## Au6ScY5 (Immm)
r2SCAN meta-GGA results
bare intraband plasma frequency ħω_p: 4.60 eV
minimum Drude plasma frequency over polarization directions: 4.55 eV
first (lowest) plasmon energy: 12.06 eV
plasmonic figure of merit −ε′/ε″ at 633 nm: 0.47
absorptance averaged over the solar spectrum in the opaque limit: 39 %
luminous transmittance T_lum for a 10 nm thin film: 52 %

## V2Zr2C3 (C2/m)
r2SCAN meta-GGA results
bare intraband plasma frequency ħω_p: 3.10 eV
minimum Drude plasma frequency over polarization directions: 3.02 eV
first (lowest) plasmon energy: 17.93 eV
absorptance averaged over the solar spectrum in the opaque limit: 47 %
luminous transmittance T_lum for a 10 nm thin film: 27 %
width of the energy range where the principal components of Re ε differ in sign: 0.00 eV

## GaTiRh2 (Fm-3m)
r2SCAN meta-GGA results
bare intraband plasma frequency ħω_p: 3.51 eV
first (lowest) plasmon energy: 15.53 eV
absorptance averaged over the solar spectrum in the opaque limit: 52 %
luminous transmittance T_lum for a 10 nm thin film: 24 %
absorptive part ε2 of the interband dielectric function averaged from 800 to 2500 nm: 20

## Au2Mg (Cmcm)
r2SCAN meta-GGA results
bare intraband plasma frequency ħω_p: 7.08 eV
minimum Drude plasma frequency over polarization directions: 6.57 eV
plasmonic figure of merit −ε′/ε″ at 633 nm: 1.5
absorptance averaged over the solar spectrum in the opaque limit: 23 %
luminous transmittance T_lum for a 10 nm thin film: 32 %
width of the energy range where the principal components of Re ε differ in sign: 0.00 eV

## Au5Cu4Mn (P4/mmm)
r2SCAN meta-GGA results
bare intraband plasma frequency ħω_p: 7.83 eV
minimum Drude plasma frequency over polarization directions: 7.74 eV
plasmonic figure of merit −ε′/ε″ at 633 nm: 1.4
absorptance averaged over the solar spectrum in the opaque limit: 22 %
luminous transmittance T_lum for a 10 nm thin film: 40 %
width of the energy range where the principal components of Re ε differ in sign: 0.00 eV

## Zn5Cu7La (Imm2)
r2SCAN meta-GGA results
bare intraband plasma frequency ħω_p: 4.84 eV
minimum Drude plasma frequency over polarization directions: 4.54 eV
first (lowest) plasmon energy: 12.28 eV
plasmonic figure of merit −ε′/ε″ at 633 nm: 1.1
absorptance averaged over the solar spectrum in the opaque limit: 27 %
luminous transmittance T_lum for a 10 nm thin film: 31 %

## AgPd4Ba2Ge3 (P-4m2)
r2SCAN meta-GGA results
bare intraband plasma frequency ħω_p: 4.19 eV
minimum Drude plasma frequency over polarization directions: 2.84 eV
first (lowest) plasmon energy: 11.82 eV
plasmonic figure of merit −ε′/ε″ at 633 nm: 0.57
absorptance averaged over the solar spectrum in the opaque limit: 40 %
luminous transmittance T_lum for a 10 nm thin film: 44 %

## Al9Ni2Ca (I41/amd)
r2SCAN meta-GGA results
bare intraband plasma frequency ħω_p: 3.26 eV
minimum Drude plasma frequency over polarization directions: 3.02 eV
first (lowest) plasmon energy: 15.82 eV
plasmonic figure of merit −ε′/ε″ at 633 nm: 0.43
absorptance averaged over the solar spectrum in the opaque limit: 30 %
luminous transmittance T_lum for a 10 nm thin film: 16 %

## Ni9WGe2 (P4/mmm)
r2SCAN meta-GGA results
bare intraband plasma frequency ħω_p: 2.67 eV
minimum Drude plasma frequency over polarization directions: 1.71 eV
first (lowest) plasmon energy: 17.89 eV
plasmonic figure of merit −ε′/ε″ at 633 nm: 0.31
absorptance averaged over the solar spectrum in the opaque limit: 37 %
luminous transmittance T_lum for a 10 nm thin film: 17 %

## Y4Ni3Ru (P4/mmm)
r2SCAN meta-GGA results
bare intraband plasma frequency ħω_p: 4.76 eV
minimum Drude plasma frequency over polarization directions: 4.39 eV
first (lowest) plasmon energy: 10.46 eV
plasmonic figure of merit −ε′/ε″ at 633 nm: 0.23
absorptance averaged over the solar spectrum in the opaque limit: 41 %
luminous transmittance T_lum for a 10 nm thin film: 35 %

## YRh4Ga3 (R-3m)
r2SCAN meta-GGA results
bare intraband plasma frequency ħω_p: 4.05 eV
minimum Drude plasma frequency over polarization directions: 2.75 eV
first (lowest) plasmon energy: 15.16 eV
absorptance averaged over the solar spectrum in the opaque limit: 47 %
luminous transmittance T_lum for a 10 nm thin film: 24 %
width of the energy range where the principal components of Re ε differ in sign: 0.00 eV

## Sn3GaIn4Ba2 (P-4m2)
r2SCAN meta-GGA results
bare intraband plasma frequency ħω_p: 4.63 eV
minimum Drude plasma frequency over polarization directions: 1.22 eV
first (lowest) plasmon energy: 10.82 eV
absorptance averaged over the solar spectrum in the opaque limit: 38 %
luminous transmittance T_lum for a 10 nm thin film: 17 %
width of the energy range where the principal components of Re ε differ in sign: 0.26 eV

## Y3C2Bi (P63/mmc)
r2SCAN meta-GGA results
bare intraband plasma frequency ħω_p: 4.05 eV
minimum Drude plasma frequency over polarization directions: 0.72 eV
first (lowest) plasmon energy: 13.70 eV
absorptance averaged over the solar spectrum in the opaque limit: 54 %
luminous transmittance T_lum for a 10 nm thin film: 36 %
width of the energy range where the principal components of Re ε differ in sign: 0.37 eV

## AlMo12Ge3 (Pmmm)
r2SCAN meta-GGA results
bare intraband plasma frequency ħω_p: 5.20 eV
minimum Drude plasma frequency over polarization directions: 5.03 eV
first (lowest) plasmon energy: 21.92 eV
absorptance averaged over the solar spectrum in the opaque limit: 38 %
luminous transmittance T_lum for a 10 nm thin film: 13 %
width of the energy range where the principal components of Re ε differ in sign: 0.00 eV

## CaLa3Ag4 (P4/mmm)
r2SCAN meta-GGA results
bare intraband plasma frequency ħω_p: 4.00 eV
first (lowest) plasmon energy: 10.42 eV
plasmonic figure of merit −ε′/ε″ at 633 nm: 0.27
absorptance averaged over the solar spectrum in the opaque limit: 40 %
luminous transmittance T_lum for a 10 nm thin film: 40 %
width of the energy range where the principal components of Re ε differ in sign: 0.00 eV

## InAg2CaS4 (I-42m)
r2SCAN meta-GGA results
bare intraband plasma frequency ħω_p: 2.92 eV
minimum Drude plasma frequency over polarization directions: 0.37 eV
first (lowest) plasmon energy: 1.26 eV
onset of interband transitions: 1.44 eV
width of the transparency window above the plasmon: 0.18 eV
absorptance averaged over the solar spectrum in the opaque limit: 73 %